DFT results

## Al6Ba4O14 (space group R3m)
DFT (r2SCAN) results
formation enthalpy: -3.2 eV per atom

## Sc3InO6 (space group Ibca)
hybrid DFT (HSE06) results
formation enthalpy: -3.2 eV per atom

## TiMoGa2Ge2 (space group P1)
DFT (r2SCAN) results
formation enthalpy: -0.3 eV per atom

## CuH31I8N8O32 (space group P1)
HSE06+D3 results
formation enthalpy: -0.4 eV per atom

## CsK2Sb (space group P-3m1)
HSE06+D3 results
formation enthalpy: -0.5 eV per atom

## Fe7Mn2Si3 (space group P3m1)
DFT (r2SCAN) results
formation enthalpy: -0.2 eV per atom

## HfMg2O4 (space group P4122)
r2SCAN+rVV10 results
formation enthalpy: -3.4 eV per atom

## AlB2O6Y (space group C2/c)
DFT (r2SCAN) results
formation enthalpy: -3.1 eV per atom

## Bi3IO4 (space group Pna21)
r2SCAN+rVV10 results
formation enthalpy: -1.3 eV per atom

## warwickite BMgO4Sc
DFT (r2SCAN) results
formation enthalpy: -3.2 eV per atom

## Tc3P (space group C2/m)
DFT (r2SCAN) results
formation enthalpy: -0.3 eV per atom

## BeHfTe (space group P4/nmm)
r2SCAN+rVV10 results
formation enthalpy: -0.1 eV per atom